Calculated properties

| formula | space group | functional | HSE06 mean hole effective mass m_h* [mₑ] |
|---|---|---|---|
| Be4ZrN4 | C2/c, monoclinic | HSE06 with spin-orbit coupling where it matters, averaged at 300 K, over all directions | 0.69 |